First-principles data

| Crystal | System | Functional | Remark | Result |
|---|---|---|---|---|
| a single Hf adatom on Co(0001) | - | transition-state theory on r²SCAN+rVV10 with RPBE's prefactor | this method missed its lab check on barriers | hopping rate per path in the easiest direction at 25 °C 2.8e+09 s⁻¹; hopping rate per path in the easiest direction at 100 °C 9.9e+09 s⁻¹; hopping rate per path in the easiest direction at 250 °C 4.2e+10 s⁻¹ |
| thermal ALD of Mo3Si on Si-terminated Mo3Si(110) from MoH2Cp2, then SiH3CH3 | doses: 10 Pa for 2 s then 100 Pa for 10 s, with 5 s purges | a mean-field microkinetic model on optB88-vdW//rev-vdW-DF2 (worse than guessing on published processes) | this model missed its lab check; growth from the precursor alone may be false; the model has no sink for the precursor's carbon, so any that stays limits growth; no growth of Mo3Si, with solid SiC favoured; that may be false, as this functional puts deposition too far uphill; not yet steady | net Mo gain per ALD cycle at a substrate temperature of 400 °C 0.0087 atoms/nm²; net Si gain per ALD cycle at a substrate temperature of 400 °C 0.017 atoms/nm² |
| gas-phase reaction BPhCl2 → BCl2 + Ph | - | r²SCAN-D4//PBE0-D3(BJ) | not checked against measurements | bond strength as the dissociation enthalpy at T = 298 K 461.3 kJ mol⁻¹ |
| ZrCl₄ on Si(100)(2×1) with a single NH₂ and a single H on each dimer, the NH₂ groups aligned on one side of the row | intact molecule, surface coverage 0.85 nm^-2 | HSE06-D3//r²SCAN+rVV10 | not checked against measurements | E_ads (negative for stable adsorption) -1.98 eV |